Simulation summary

| Compound | Space group | Method | Result |
|---|---|---|---|
| rhombohedral KTlGa2Br8 | R-3 | r2SCAN+rVV10 | max. NQR freq. (Ga) 2.37 MHz |
| cubic Ba2BiInO6 | Fm-3m | r²SCAN | max. NQR freq. (O) 2.19 MHz |
| K2NaCo(NO2)6 | Fm-3 | r2SCAN+U | max. NQR freq. (N) 3.22 MHz; EFG tensor eigenvalue Vzz for O -20.7 ×10²¹ V/m²; EFG asymmetry (O) 0.61; magnitude of CQ(O) 12.8 MHz; max. NQR freq. (O) 3.61 MHz |
| ScFeBC | P4/nmm | r²SCAN | max. NQR freq. (B) 0.995 MHz; EFG tensor eigenvalue Vzz for C -2.92 ×10²¹ V/m²; EFG asymmetry (C) 0.00 |
| cubic LiSrRhH6 | F-43m | r²SCAN | max. NQR freq. (H) 0.057 MHz |
| cubic Fr2YInI6 | Fm-3m | r2SCAN+rVV10 | max. NQR freq. (I) 86.8 MHz |
| cubic Cs2MgSnBr6 | Fm-3m | r2SCAN+rVV10 | max. NQR freq. (Br) 74.6 MHz |
| Sr2HfTiO6 | Fm-3m | r²SCAN | max. NQR freq. (O) 0.021 MHz |
| cubic Ba2AgTeO6 | Fm-3m | r²SCAN | max. NQR freq. (O) 2.80 MHz |
| cubic Fr2LaAgBr6 | Fm-3m | r2SCAN+rVV10 | max. NQR freq. (Br) 35.8 MHz |
| cubic LaCu3Ti4O12 | Im-3 | r2SCAN+U | max. NQR freq. (O) 0.473 MHz |
| cubic KSrCoH6 | F-43m | r²SCAN | max. NQR freq. (H) 0.052 MHz |